LaY2ScO6 (Cm)
functional: DFT-PBEsol
remark: without LO-TO splitting
highest zone-center phonon frequency: 594 cm⁻¹

tetragonal ordered Mg$_{0.2}$Cd$_{0.4}$Hg$_{0.4}$S (No. 119)
functional: PET-OMat-S (machine-learned potential)
remark: without LO-TO splitting
highest zone-center phonon frequency: 332 cm⁻¹

SrCaSi (F-43m)
functional: DFT-PBEsol
remark: without LO-TO splitting
highest zone-center phonon frequency: 200 cm⁻¹

MgLu2TiO6 (R-3)
functional: MACE-MPA-0 (machine-learned potential)
remark: without LO-TO splitting
highest zone-center phonon frequency: 674 cm⁻¹

tetragonal CoPdNi$_{2}$ (No. 123)
functional: PET-OMat-S (machine-learned potential)
remark: without LO-TO splitting
highest zone-center phonon frequency: 268 cm⁻¹

La6GeTe5 (C2/m)
functional: MACE-MPA-0 (machine-learned potential)
remark: without LO-TO splitting
highest zone-center phonon frequency: 145 cm⁻¹

tetragonal CoAu$_{5}$ (No. 123)
functional: DFT-r2SCAN
remark: without LO-TO splitting
highest zone-center phonon frequency: 207 cm⁻¹

SrAuP (Cmc21)
functional: SevenNet-l3i5 (machine-learned potential)
remark: without LO-TO splitting
highest zone-center phonon frequency: 295 cm⁻¹

tetragonal Ti$_{3}$WRu$_{2}$ (No. 123)
functional: PET-OMAD-S (machine-learned potential)
remark: without LO-TO splitting
highest zone-center phonon frequency: 352 cm⁻¹

monoclinic ordered W$_{0.5}$Mo$_{0.5}$SSe (No. 10)
functional: rVV10
remark: without LO-TO splitting
highest zone-center phonon frequency: 410 cm⁻¹

Ba2Zr3O8 (C2/m)
functional: DFT-PBEsol
remark: without LO-TO splitting
highest zone-center phonon frequency: 639 cm⁻¹

monoclinic ordered PbS$_{0.2}$Se$_{0.4}$Te$_{0.4}$ (No. 12)
functional: PET-MAD-S 1.6 (machine-learned potential)
remark: without LO-TO splitting
highest zone-center phonon frequency: 199 cm⁻¹

LaYPdCu (F-43m)
functional: DFT-PBEsol
remark: without LO-TO splitting
highest zone-center phonon frequency: 131 cm⁻¹

orthorhombic TaW$_{2}$B$_{4}$ (No. 71)
functional: DFT-PBEsol
remark: without LO-TO splitting
highest zone-center phonon frequency: 754 cm⁻¹

Pd2Au8Ag (C2/m)
functional: PET-MAD-S 1.6 (machine-learned potential)
remark: without LO-TO splitting
highest zone-center phonon frequency: 149 cm⁻¹

monoclinic ScSbSe$_{3}$ (No. 11)
functional: rVV10
remark: without LO-TO splitting
highest zone-center phonon frequency: 246 cm⁻¹

La3GeN (P4/mbm)
functional: DFT-PBEsol
remark: without LO-TO splitting
highest zone-center phonon frequency: 379 cm⁻¹

tetragonal CuHfP$_{2}$ (No. 129)
functional: WC
remark: without LO-TO splitting
highest zone-center phonon frequency: 366 cm⁻¹

RbGeSbBr6 (P312)
functional: DFT-PBEsol
remark: without LO-TO splitting
highest zone-center phonon frequency: 190 cm⁻¹

cubic ScHfIrCu (No. 216)
functional: SevenNet-0 (machine-learned potential)
remark: without LO-TO splitting
highest zone-center phonon frequency: 163 cm⁻¹

Sr2Ta2O7 (C2/m)
functional: MACE-MPA-0 (machine-learned potential)
remark: without LO-TO splitting
highest zone-center phonon frequency: 805 cm⁻¹

In2CrTeO8 (Cmmm)
functional: MACE-MPA-0 (machine-learned potential)
remark: without LO-TO splitting
highest zone-center phonon frequency: 702 cm⁻¹

Au4Sn2Bi3 (C2/m)
functional: DFT-PBEsol
remark: without LO-TO splitting
highest zone-center phonon frequency: 141 cm⁻¹

ScRu2P2 (I4/mmm)
functional: PET-OMat-S (machine-learned potential)
remark: without LO-TO splitting
highest zone-center phonon frequency: 506 cm⁻¹

Rh4PdGa5 (P4/mmm)
functional: DFT-PBEsol
remark: without LO-TO splitting
highest zone-center phonon frequency: 244 cm⁻¹

orthorhombic CaY$_{2}$Se$_{4}$ (No. 74)
functional: DFT-PBEsol
remark: without LO-TO splitting
highest zone-center phonon frequency: 234 cm⁻¹

hexagonal Ta$_{2}$Ni$_{3}$Zn (No. 194)
functional: DFT-PBEsol
remark: without LO-TO splitting
highest zone-center phonon frequency: 388 cm⁻¹

tetragonal Y$_{2}$PtAg (No. 123)
functional: DFT-PBEsol
remark: without LO-TO splitting
highest zone-center phonon frequency: 184 cm⁻¹

tetragonal LaNbPO (No. 129)
functional: DFT-PBEsol
remark: without LO-TO splitting
highest zone-center phonon frequency: 446 cm⁻¹

Sr8N4O (F-43m)
functional: DFT-PBEsol
remark: without LO-TO splitting
highest zone-center phonon frequency: 427 cm⁻¹

Mo5Ag (P2/m)
functional: DFT-PBEsol
remark: without LO-TO splitting
highest zone-center phonon frequency: 250 cm⁻¹

hexagonal Ti$_{2}$ZnAl$_{3}$ (No. 194)
functional: DFT-PBEsol
remark: without LO-TO splitting
highest zone-center phonon frequency: 535 cm⁻¹